interstitial oxygen at the Σ3 (112)[11̄0] symmetric tilt grain boundary in RuAl with the CsCl structure, 1.15 solute atoms/nm²; PBEsol (remark: not checked against measurements); segregation energy at the most favorable site relative to the corresponding bulk RuAl site, negative if segregating -0.58 eV